r²SCAN gives the (0 0 1) face of ZrMnFe (Amm2) an adsorption energy of F by r2SCAN of -2.772 eV.

r²SCAN predicts that the (10-1) surface of Hf2TaC2 (C2/c) has an adsorption energy of F by r2SCAN of -2.577 eV.

r²SCAN gives the (210) surface of TiIrGe (Pnma) (slab: large) an adsorption energy of F by r2SCAN of -1.637 eV.

r²SCAN gives the (1 0 1) face of HfRhGe (Pnma) (slab: large) an adsorption energy of F by r2SCAN of -2.476 eV.

r²SCAN gives Zr$_8$C$_3$N$_4$ (C2/m) an adsorption energy of F by r2SCAN of -2.325 eV.

r²SCAN gives the (0001) face of Ti$_3$Ni$_4$Ga$_2$ (R-3m) (slab: large) an adsorption energy of F by r2SCAN of -2.503 eV.

r²SCAN predicts that the (1 0 3) face of Zr$_2$TiAl$_3$ (P4/mmm) (slab: large) has an adsorption energy of F by r2SCAN of -2.642 eV.

r²SCAN predicts that the (2 1 0) face of HfMoSi (Pnma) has an adsorption energy of F by r2SCAN of -1.801 eV.

r²SCAN gives the (0 0 1) face of Ti$_2$WPd (P4/mmm) an adsorption energy of F by r2SCAN of -2.476 eV.

r²SCAN gives the (1 0 0) face of antiperovskite Ti$_3$InC an adsorption energy of F by r2SCAN of -2.51 eV.

r²SCAN gives the (11-26) surface of Zr4O (R-3) an adsorption energy of F by r2SCAN of -3.278 eV.

r²SCAN gives the (0 0 1) face of Ti$_4$N (C2/m) (slab: large) an adsorption energy of F by r2SCAN of -3.041 eV.

r²SCAN gives the (2 0 -1) face of WGeAs (C2/m) an adsorption energy of F by r2SCAN of -0.853 eV.

r²SCAN gives Zr$_{10}$C$_9$ (C2/c) an adsorption energy of F by r2SCAN of -2.871 eV.

r²SCAN predicts that the (10-10) face of Ti$_2$GeC MAX phase has an adsorption energy of F by r2SCAN of -1.762 eV.

r²SCAN gives Hf$_3$Nb$_2$Ga$_3$ (P6$_3$/mcm) (remark: −3.05 eV and −3.23 eV on other faces) an adsorption energy of F by r2SCAN of -3.021 eV.

r²SCAN predicts that the (101) surface of Ti4Nb3Al9 (P4/mmm) has an adsorption energy of F by r2SCAN of -2.189 eV.

r²SCAN gives the (0 0 1) face of HfTi$_2$N$_3$ (Immm) (slab: large) an adsorption energy of F by r2SCAN of -2.77 eV.

r²SCAN predicts that TaNiB$_2$ (Pnma) has an adsorption energy of F by r2SCAN of -1.638 eV.

r²SCAN predicts that the (110) surface of B2 ZrCo (Pm-3m) has an adsorption energy of F by r2SCAN of -2.65 eV.

r²SCAN gives TiTa$_2$W$_8$ (C2/m) an adsorption energy of F by r2SCAN of -1.916 eV.

r²SCAN predicts that the (0 1 2) face of Fe$_3$CoB$_4$ (Pm) has an adsorption energy of F by r2SCAN of -0.847 eV.

r²SCAN predicts that the (10-10) surface of Li2Ni12P7 (P-6) (slab: large) has an adsorption energy of F by r2SCAN of -1.26 eV.

r²SCAN predicts that the (1 1 2) face of GdCuAl$_4$ (Cmcm) has an adsorption energy of F by r2SCAN of -2.285 eV.

r²SCAN predicts that InZr$_4$N$_3$ (P6$_3$/mmc) (remark: −2.96 eV on another face) has an adsorption energy of F by r2SCAN of -2.522 eV.

r²SCAN predicts that the (1 1 0) face of Heusler Co$_2$MnGa (Fm-3m) has an adsorption energy of F by r2SCAN of -1.182 eV.

r²SCAN predicts that the (1 1 0) face of L21 Co$_2$FeGe (slab: large) has an adsorption energy of F by r2SCAN of -0.825 eV.

r²SCAN gives the (1 7 1) face of Hf$_2$CuGe$_4$ (Cmcm) an adsorption energy of F by r2SCAN of -2.06 eV.

r²SCAN predicts that the (0 1 0) face of Fe$_3$CoNi$_6$ (P2$_1$/m) has an adsorption energy of F by r2SCAN of -0.411 eV.

r²SCAN predicts that the (001) surface of Pd4Pt5Al4 (I4/m) (slab: large) has an adsorption energy of F by r2SCAN of -1.943 eV.

r²SCAN predicts that HfTi$_2$Tc (Immm) has an adsorption energy of F by r2SCAN of -3.178 eV.

r²SCAN gives the (0 0 1) face of Zr$_3$Sn$_4$Sb$_2$ (C2) an adsorption energy of F by r2SCAN of -1.996 eV.